Calculated properties

| Crystal | Method | Remark | Electron injection barrier [eV] | Hole injection barrier [eV] |
|---|---|---|---|---|
| SiZrO4/indium phosphide heterojunction | r²SCAN with hybrid band edges | a learned potential made the glass; this method failed its lab check | 2.894 | 3.085 |